Hf2Pt3S7Se3, neutral Se vacancy (site 1 of 3) in a sheet, 30-atom cell; HSE06 hybrid DFT; calculated gap between the highest occupied and lowest unoccupied levels: 1.203 eV